* Rb7LiPb8O12 (P1, no. 1): HSE06 computed band-gap energy 2.56 eV
* Li2Sr2Mg2SiTe3 (Pm, no. 6): DD-r²SCANH with spin-orbit coupling computed band-gap energy 1.83 eV